First-principles data

Within r2SCAN and r2SCAN+rVV10, La5InSe8 in I-4 (remark: signs depend on the cell's orientation) is found to have a r63 Pockels coefficient of -0.92 pm/V, a r41 Pockels coefficient of -0.62 pm/V, a r51 Pockels coefficient of -0.56 pm/V and a r13 Pockels coefficient of 0.00 pm/V.